First-principles data

1. surface step Ru(OH)(ads) → Ru(ads) + OH(ads) on RuAl(110) with mixed Al/Ru termination: optB88-vdW//rev-vdW-DF2 (remark: this method puts whole depositions too far uphill) reaction energy (each species adsorbed separately) 0.01 eV
2. reaction Zr(CH3)Cp2* → ZrCp2* + CH3* on Si-terminated ZrSi2(021) (axes c < a < b): RPBE//rev-vdW-DF2 (remark: this method puts whole depositions too far uphill) reaction energy (each species adsorbed separately) -1.25 eV
3. organosilicate glass (SiCOH) with CH2 as a quarter of its bridges (modelled as Si32C16O48H32), reaction Si-O + H2S → Si-SH + H-O of one molecule with one Si-O bond, at one 1.62 Å bond picked as typical, with the attacked Si bonded to 3 O and 1 C, and the leaving O to 2 Si at an angle of 133° to the bond: r²SCAN+rVV10 (remark: this method missed its lab check on reaction energies; the glass is a bond-switching model; the attacked bond doesn't fully break) reaction energy (from the free gas and the empty glass, negative if favourable) 1.75 eV
4. NH₂/NH₃-terminated GaN(0001) (3:1 ratio, one ligand on every top Ga), etch step *Ga + *NH2 + HCl(g) → *Ga-Cl + NH3(g) (HCl turning NH2 into NH3), 1.05 nm² cell: r²SCAN+rVV10 (remark: not checked against measurements; the polar slab has an unscreened field) reaction energy (from the separated reactants to the separated products, at the best site found) -1.33 eV, reaction energy (from the separated reactants to the adsorbed products, before desorption) -0.80 eV
5. SiH₂Cl₂* scission to SiH₂Cl* + Cl* on Si-terminated CoSi₂ (111) precovered by 9.0 Cl nm⁻², 1.12 nm² cell: RPBE//rev-vdW-DF2 (remark: not checked against measurements; the surface itself rearranges; the layer rearranges into a higher form than its reference, and a lower one may exist; may include a further rebuilding of the surface) reaction energy (each species adsorbed separately) 3.13 eV
6. the reaction Cu(CF3C(O)CC(CF3)O)(hfac)* → Cu(hfac)* + CF3C(O)CC(CF3)O* on Al/Cu-terminated η2-CuAl(001) (axes b < c < a), hfac: hexafluoroacetylacetonate: RPBE//rev-vdW-DF2 (remark: this method puts whole depositions too far uphill) reaction energy (each species adsorbed separately) -0.69 eV
7. the reaction Hf(NH3)F4* → Hf(NH3)F3* + F* on Hf/N-terminated HfN(100): optB88-vdW//rev-vdW-DF2 (remark: this method puts whole depositions too far uphill) reaction energy (each species adsorbed separately) 0.59 eV
8. the reaction CH3CHC* → CH2CHC* + H* on Mo/Si-terminated tetragonal MoSi2(110): optB88-vdW//rev-vdW-DF2 (remark: not checked against measurements) reaction energy (each species adsorbed separately) 0.18 eV
9. β-Si₃N₄(101̄0) slab capped with 4.5 NH₂/nm² and 4.5 NH/nm², etch step (*N)3Si(NH2) + HF(g) + HF(g) → (*N)3SiF + HF(g) + NH3(g) (HF replacing NH2, with a second HF as the proton's relay), 1.32 nm² cell: HSE06-D3(BJ)//r²SCAN+rVV10 with a ωB97M-V cluster correction (remark: not checked against measurements) reaction energy (from the separated reactants to the separated products) -1.06 eV, reaction energy (from the separated reactants to the adsorbed products, before desorption) -1.83 eV, desorption energy of both gaseous products 0.77 eV
10. carbon-depositing step CH₂C* → CH₂* + C* on the (100) face of rhodium: optB88-vdW//rev-vdW-DF2 (remark: not checked against measurements) reaction energy (each species adsorbed separately) -0.06 eV
11. Si₃₀B₈O₇₂ model of borosilicate glass with four B for every 15 Si, reaction B-O + H2 → B-H + H-O of one molecule with one B-O bond, at one 1.38 Å bond picked for a low product, with the attacked B bonded to 3 O, and the leaving O to 2 B at an angle of 130° to the bond: r²SCAN+rVV10 (remark: this method missed its lab check on reaction energies; the glass is a bond-switching model) reaction energy (from the free gas and the empty glass, negative if favourable) 0.36 eV
12. reaction Cu(hfac)2* + H* → Cu(hfac)* + Hhfac* on Cu(111), Hhfac: hexafluoroacetylacetone (enol), hfac: hexafluoroacetylacetonate: rev-vdW-DF2 (remark: this method puts whole depositions too far uphill) reaction energy (each species adsorbed separately) 0.15 eV
13. *SiF₃CH₃ → *SiF₂CH₃ + *F on the Si/Ti-terminated Ti₅Si₃(0001) facet: optB88-vdW//rev-vdW-DF2 (remark: not checked against measurements; the program warned about an electronic state) reaction energy (each species adsorbed separately) -1.48 eV
14. CO_ad → C_ad + O_ad on the (100) surface of Ir: optB88-vdW//rev-vdW-DF2 (remark: not checked against measurements) reaction energy (each species adsorbed separately) 0.81 eV
15. CH₃CC_ads → CH₂CC_ads + H_ads on aluminum-terminated NiAl(100): rev-vdW-DF2 (remark: not checked against measurements) reaction energy (each species adsorbed separately) -0.27 eV
16. reaction AlH(Me-amd)* → Al(Me-amd)* + H* on Ni(111), Me-amd: N,N'-dimethylacetamidinate: rev-vdW-DF2 (remark: this method puts whole depositions too far uphill) reaction energy (each species adsorbed separately) -0.67 eV
17. the reaction CoCl2* → CoCl* + Cl* on Co/Si-terminated CoSi(100) precovered with 6.8 CH3 per nm², 1.17 nm² cell: r²SCAN+rVV10//rev-vdW-DF2 (remark: this method puts whole depositions too far uphill; the layer rearranges into a higher form than its reference, and a lower one may exist; the energy of spin polarization is rev-vdW-DF2's; the slab's lower magnetic state isn't used) reaction energy (each species adsorbed separately) -0.26 eV
18. the reaction ZrCp2Cl2* + AlH3* → ZrCp2Cl* + AlH3Cl* on Al-terminated D023-ZrAl3(110): rev-vdW-DF2 (remark: this method puts whole depositions too far uphill) reaction energy (each species adsorbed separately) -0.20 eV
19. reaction Cu(dmap)2* → Cu(CH3N(CH3)CH2CH(CH2)O)(dmap)* + H* on Al-terminated θ-CuAl2(001), dmap: 1-dimethylamino-2-propoxide: r²SCAN+rVV10//rev-vdW-DF2 (remark: this method puts whole depositions too far uphill; a bond is so stretched that an adsorbate may be little more than its pieces) reaction energy (each species adsorbed separately) 0.71 eV
20. the reaction Si2H6* → 2 SiH3* on Mo(110) precovered with 7.1 F per nm², 1.12 nm² cell: r²SCAN+rVV10//rev-vdW-DF2 (remark: not checked against measurements; the layer rearranges into a higher form than its reference, and a lower one may exist; an adsorbate has partly split; an adsorbed state may be short-lived; it may split as it lands) reaction energy (each species adsorbed separately) 0.01 eV
21. hydroxylated hexagonal La2O3(0001), with 10.0 OH per nm², reaction O-H* + WF6 → O-WF5* + HF (first ligand exchange), 1.20 nm² cell: r²SCAN+rVV10 (remark: not checked against measurements; other bonds change too) reaction energy (from the separated reactants to the separated products) -2.43 eV, reaction energy (from the separated reactants to the adsorbed products, before desorption) -3.12 eV, desorption energy of the gaseous product 0.69 eV
22. hydroxylated bixbyite Y2O3(111), with 3.1 bridging OH per nm², etch step HCl(g) → Cl (on 1 Y) + H (on 1 O) (HCl splitting its H-Cl bond, starting over Y and O), 1.94 nm² cell: ωB97M-V//r²SCAN+rVV10 (remark: not checked against measurements) reaction energy (from the separated reactants to the product) -2.29 eV
23. amorphous SiO₂ surface with an OH density of 4.1 nm⁻², reaction O-H* + O-WCl5* → (O)2WCl4* + HCl (later ligand exchange; following O-H* + WCl6 → O-WCl5* + HCl; the grafted W is bonded to one O of the surface), 1.45 nm² cell: rev-vdW-DF2//r²SCAN+rVV10 (remark: not checked against measurements; may be largely strain; one patch of a glass that a learned potential made) reaction energy (to the separated products) 0.72 eV, reaction energy (to the adsorbed products, before desorption) 0.49 eV, desorption energy of the gaseous product 0.24 eV
24. Hf₂Si₂O₅N₂ in non-crystalline form, reaction Si-N + H2 → Si-H + H-N of one molecule with one Si-N bond, at one 1.68 Å bond picked for a low transition state, with the attacked Si bonded to 2 O and 2 N, and the leaving N to 2 Si and 1 Hf at angles of 121° and 128° to the bond: r²SCAN+rVV10 (remark: this method missed its lab check on reaction energies; a learned potential made the glass; other bonds change too; the search is unsure in glasses with a metal; the attacked bond doesn't fully break) reaction energy (from the free gas and the empty glass, negative if favourable) 0.34 eV